Computed values

formula & space group & method & remark & m$_h$* (harmonic average over directions) [m₀] \\
\hline
tetragonal Mg$_2$ZrTiNi$_4$Bi$_4$ & I-4, no. 82 & PBEsol & doubtful: the gap is so narrow that the bands may be inverted & 0.407 \\